First-principles data

Cu3Au-type Pt3Cd by PBEsol -> density of states within about 0.2 eV of the Fermi level 0.969 states/eV per atom, mean Fermi velocity 4.009 10⁵ m/s
V6RuGe (Pm-3) by AM05 -> density of states within about 0.2 eV of the Fermi level 0.867 states/eV per atom